DFT results

HISS run on cubic V3W (space group Fm-3m), H(i)^{×}, 32-site supercell finished: DOS near EF (about ±0.4 eV) = 0.992 states/eV per atom
rVV10 run on trigonal Hf4SSe6Te (space group P3m1), As(Se) (site 6 of 6), 1-in-24 replacement finished: DOS near EF (about ±0.4 eV) = 0.178 states/eV per atom
r2SCAN meta-GGA run on tetragonal Ba2FeNbO6 (space group P4/mmm), Ta(Nb), 1-in-4 replacement (remark: not the ground state) finished: DOS near EF (about ±0.4 eV) = 0.137 states/eV per atom, spin polarisation of the electronic states near the Fermi level = -55.38 %, total spin moment ms of the cell = 19.01 μ_B, maximum spin magnetic moment on a single atom = 3.929 μ_B
r2SCAN meta-GGA run on rhombohedral La2AsBi (space group R-3m), S(Bi), 1-in-7 replacement (remark: doubtful: the average over energy may be far from the value at the Fermi level itself, and can even change the other way) finished: DOS near EF (about ±0.4 eV) = 0.171 states/eV per atom
r2SCAN-L run on orthorhombic Nb8As3P5 (space group Pmm2), Ta(Nb) (site 8 of 8), 12.5% Ta substitution finished: DOS near EF (about ±0.4 eV) = 0.273 states/eV per atom
DFT-LDA run on B8 AlAs, Mg(Al), 1-in-18 replacement finished: DOS near EF (about ±0.4 eV) = 0.285 states/eV per atom
DFT (PBEsol) run on monoclinic SrMg6In6 (space group C2/m), Va(Mg)^{×} (site 3 of 3), 26-site supercell finished: DOS near EF (about ±0.4 eV) = 0.431 states/eV per atom
DFT (PBEsol) run on rhombohedral Mo6AgSe8 (space group R-3), Ag(Se)^{×} (next to 1 Ag and 3 Mo), 30-site supercell finished: DOS near EF (about ±0.4 eV) = 0.552 states/eV per atom